When SnZrSb (space group #129) is calculated with r²SCAN, the g(EF) is 0.37 per eV per atom.